r2SCAN predicts that R-phase BiFeO3 has an E_f of -1.48 eV/atom. r2SCAN+rVV10 gives scheelite-type SrMoO4 (+3% shear strain between [001] and [110]) a strain energy per atom of 1.526 meV/atom and a shear component of the stress tensor of 1.133 GPa. PBEsol predicts that NbGeSiO6 in P2, #3 has a N(E) within ~0.2 eV of EF of 0.251 states/eV per atom. non-SCC DFTB (tight binding) gives 6H-SiC in P63mc (started as P63mc (form 2)) an energy relative to the R3m phase of -0.49 meV/atom.